| Crystal | Symmetry | Case | Functional | Closest potassium–fluorine distance, charge state 0 [Å] | Potassium displacement from the lattice site in the 0 charge state [Å] |
|---|---|---|---|---|---|
| CaF2 | Fm-3m | K on Ca's site | r2SCAN | 2.49 | 0.06 |